cyclo[CH(SiH)CHCHCHCH]* + * → cyclo[CH(Si)CHCHCHCH]* + H* on Si/Ti-terminated TiSi2(131) in the C54 structure, Miller indices referred to axes with a < b < c
functional: rev-vdW-DF2
Si-H distance in the transition state (breaking bond): 2.16 Å
magnitude of the transition state's imaginary frequency (rigid slab): 589 cm-1
net Bader charge on the adsorbate in the transition state: -0.66 e
zero-point correction to the forward barrier: -0.06 eV

reaction SiH4* → SiH3* + H* on Si-terminated TaSi2(10-12) precovered with 7.9 CH3 per nm², 1.53 nm² cell
functional: rev-vdW-DF2
remark: the layer has a lower arrangement that the search missed; the surface itself rearranges; the layer rearranges into a higher form than its reference, and a lower one may exist
Si-H distance in the transition state (breaking bond): 2.24 Å
magnitude of the transition state's imaginary frequency (rigid slab): 297 cm-1
net Bader charge on the adsorbate in the transition state: -0.73 e
zero-point correction to the forward barrier: -0.03 eV

the reaction Si2H6* → SiH3SiH2* + H* on Ni/Si-terminated NiSi(010) (axes b < a < c)
functional: rev-vdW-DF2
remark: further bonds break past the saddle
Si-H distance in the transition state (breaking bond): 2.28 Å
magnitude of the transition state's imaginary frequency (rigid slab): 528 cm-1
net Bader charge on the adsorbate in the transition state: 0.17 e
zero-point correction to the forward barrier: -0.08 eV

reaction SiH3N(CH3)2* → SiH2N(CH3)2* + H* on Si-terminated Mo3Si(110) precovered with 3.7 N(CH3)2 per nm², 1.35 nm² cell
functional: rev-vdW-DF2
remark: the layer rearranges into a higher form than its reference, and a lower one may exist; the search may have missed a lower arrangement of the layer
Si-H distance in the transition state (breaking bond): 2.43 Å
magnitude of the transition state's imaginary frequency (rigid slab): 315 cm-1
net Bader charge on the adsorbate in the transition state: -0.56 e
zero-point correction to the forward barrier: -0.08 eV